formula  symmetry  method  result
PCl₉  C2  r2SCAN+rVV10  volumetric mass density 1.92 g/cc; energy above the convex hull of competing phases 18 meV/atom; atomization energy per atom 2.10 eV per atom
Eu2OsIr3Si4  P-4m2  PBE  mean atomic volume 17.3 Å³ per atom